First-principles data

optB86b-vdW on r²SCAN geometries run on TiSi (space group Pnma, no. 62), palladium diffusion via vacancies, replacing titanium, paired with a titanium vacancy, with b < c < a (remark: the same calculation in r2SCAN missed its lab check) finished: activation energy of diffusion at a fixed vacancy concentration = 2.76 eV
HSE06 hybrid DFT run on baddeleyite-type HfO2, magnesium on the hafnium site paired with interstitial hydrogen, spin-polarized, total moment 0 μB at charge state +1 and 1 μB at charge state 0 (remark: one charge is never the lowest (negative U); one vibration describes it poorly; from an extrapolated curve; such barriers missed their lab check, and real ones can be far lower) finished: height of the crossing point above the initial-state minimum in the configuration coordinate diagram, electron capture at q = +1 = 0.00 eV, Marcus barrier for electron capture in charge state +1 = 0.02 eV
transition-state theory with Eckart tunneling on PBE0-D3(BJ)//ωB97X-D3(BJ) run on the gas-phase protolysis MoI4 + H2O2 → Mo(OOH)I3 + HI (remark: the same calculation in ωB97M-V missed its lab check on rates) finished: decadic logarithm of the reaction rate constant in cm³ per molecule per second at 100 °C in the high-pressure limit = -18.4, decadic logarithm of the reaction rate constant in cm³ per molecule per second at 200 °C in the high-pressure limit = -17.4, decadic logarithm of the reaction rate constant in cm³ per molecule per second at 300 °C in the high-pressure limit = -16.8, decadic logarithm of the reaction rate constant in cm³ per molecule per second at 400 °C in the high-pressure limit = -16.3
r2SCAN meta-GGA run on amorphous In-Ga-Zn oxide (In:Ga:Zn = 5:1:3), Zn atom (bonded to 4 O; 3.48 Å from the defect) at interstitial H (charge -1; as a hydroxyl; nearest metals In at 2.5 Å, In at 2.5 Å, Zn at 2.5 Å, In at 2.6 Å and In at 2.7 Å) (remark: such values missed their lab check; a learned potential made the glass; it may ionize in a larger cell; metals trap two of the electrons, and in HSE06 such forms are almost never as stable as charge +1; includes a lasting rearrangement of the glass; the sign means little, as η is near 1) finished: ⁶⁷Zn quadrupole coupling C_Q (eQV_zz/h) = -20.2 MHz, electric field gradient asymmetry parameter = 0.97
HSE06 on r²SCAN geometries run on amorphous oxide of Ga and Zn in the atomic ratio 2:1, Ga atom (bonded to 4 O; 2.50 Å from the defect) at an O vacancy holding one H (charge -1; as H on metal; the missing O was bonded to 2 Ga and 1 Zn; nearest metals Ga at 1.7 Å, Zn at 2.0 Å, Ga at 2.5 Å, Zn at 3.0 Å and Ga at 3.1 Å) (remark: such values missed their lab check; a learned potential made the glass; metals trap two of the electrons) finished: nuclear quadrupole coupling constant C_Q of ⁷¹Ga = 32.0 MHz
PBEsol on r²SCAN geometries run on Zr (space group P63/mmc, no. 194), interstitial manganese (remark: not checked against measurements) finished: dissolution energy of Mn, referenced to bulk Mn = 1.17 eV
r²SCAN+rVV10 run on a-SiOₓ (x = 1.75, Si40O70 model), reaction Si-O + HBr → Si-Br + H-O of one molecule with one Si-O bond, precursor state, intact molecule beside a representative 1.62 Å bond in a 127° Si–O–Si bridge, target Si bound to 4 O, departing O to 2 Si (remark: the glass is a bond-switching model) finished: Si–O distance for the scissile bond (attacked to departing atom) = 1.62 Å, Si–Br distance (attacked atom to the molecule's Br) = 4.47 Å, distance d(Br–H) between the molecule's Br and the H being transferred = 1.43 Å, O(leaving)–H(transferred) distance = 2.46 Å
r²SCAN molecular dynamics run on bare Cu(111), one impact of a neutral 35 eV Ar atom, incident along the normal, aimed at a point 0.1 Å from the middle of the widest gap between the top atoms, on a line that passes 1.36 Å from Cu at the top and 1.47 Å from Cu at the top, slab at 0 K, depths below the host's highest atom, negative above it (remark: one trajectory, not a mean) finished: potential energy change at 280.1 fs = 12.92 eV, potential energy change at 531.2 fs = 8.01 eV
PBE0-D3(BJ)//ωB97X-D3(BJ) run on bimolecular gas-phase exchange SnCl4 + BBr3 → SnBrCl3 + BBr2Cl (remark: not checked against measurements) finished: ΔHr(T = 298 K) = -25.8 kJ/mol
PBE0-D3(BJ)//ωB97X-D3(BJ) run on gas-phase ion-pair formation e⁻ + NbCl5(SMe2) → NbCl5⁻ + Me2S⁺ + e⁻ (remark: not checked against measurements) finished: thermochemical threshold at 0 K = 6.18 eV
r²SCAN with HSE06 band edges run on Zn4SeS3 (space group P-43m), interstitial Mg, an ordered alloy, with the pure elements as reservoirs (remark: a lower state may be missing; not checked against measurements) finished: midgap formation energy = 0.62 eV, ground-state defect charge for EF − EV = Eg/2 = 2 e
LAK with a full core hole on r²SCAN geometries run on amorphous Ga-Zn oxide (Ga:Zn = 1:2), O atom (neighbours Zn at 1.92 Å (which has 4 O), Zn at 1.93 Å (4 O), Zn at 2.02 Å (3 O), Zn at 2.06 Å (5 O); 3.53 Å from the defect) at an O vacancy (charge 0; the missing O was bonded to 1 Ga and 3 Zn; nearest metals Zn at 1.7 Å, Zn at 1.8 Å, Zn at 1.9 Å, Ga at 3.0 Å and Zn at 3.2 Å), 1 eV broadening, energy scale calibrated to ZnO's measured peak (remark: not checked against measurements; a learned potential made the glass; includes a lasting rearrangement of the glass) finished: O K-edge absorption cross section at the 1st of 2 peaks = 1.15 Mb, O K-edge absorption cross section at the 2nd of 2 peaks = 0.44 Mb